1. CdCuS2 (R3m): DFT (PBEsol) formation enthalpy -0.33 eV per atom
2. TiCoPtAl (Pmmm): revPBE formation enthalpy -0.67 eV per atom
3. Nb5Te4 (I4/m): DFT (PBEsol) formation enthalpy -0.40 eV per atom
4. MgTi11Si8 (P4/m): optB88-vdW (remark: doubtful: it includes the strain energy of another functional's geometry) formation enthalpy -0.63 eV per atom
5. Ca2TiSnO6 (Pmm2): optB86b-vdW formation enthalpy -2.84 eV per atom
6. FePd (R-3m): DFT (PBEsol) (remark: doubtful: it includes the strain energy of another functional's geometry) formation enthalpy 0.04 eV per atom
7. Cr4GaTlC2 (P-6m2): DFT (PBEsol) formation enthalpy -0.01 eV per atom
8. In3GaAs3P (Amm2): MACE-MPA-0 (machine-learned potential) formation enthalpy -0.26 eV per atom